First-principles data

Formula, Symmetry, Case, Theory, Ionization energy [eV]
ZrCs2Cl4Br2(110), "C2/m, monoclinic", 12.7 Å film, DFT-LDA, 6.13
ordered W0.5Mo0.5Te2, -, "point defect Cr_W in a sheet, 1 in 6", DFT (PBEsol), 4.84